DFT results

Compound & Case & Method & Volume per cation site [Å³] & C/a ratio \\
\hline
layered hexagonal (held flat) GaN with Lu on 50% of the cation sites & stress-free, one quasi-random Ga24Lu24N48 cell & r²SCAN+rVV10 & 26.50 & 1.299 \\